Crystal & Space group & Method & Density of states within about 0.2 eV of the Fermi level [states/eV per atom] \\
\hline
La$_{2}$PtPd$_{2}$ & Immm & vdW-DF3-opt2 & 0.573 \\